r²SCAN predicts that Fe5Sn (Cmmm) has a field gradient Vzz (Sn) of -0.85 ×10²¹ V/m² and a field gradient's asymmetry (Sn) of 0.88.
r²SCAN predicts that F1 Se1 Zn1 (No. 5) has a field gradient Vzz (Zn) of -2.68 ×10²¹ V/m², a field gradient's asymmetry (Zn) of 0.71, a quadrupole coupling size (Zn) of 7.91 MHz, a highest NQR line (Zn) of 2.19 MHz, a field gradient Vzz (Se) of 52.4 ×10²¹ V/m² and a field gradient's asymmetry (Se) of 0.13.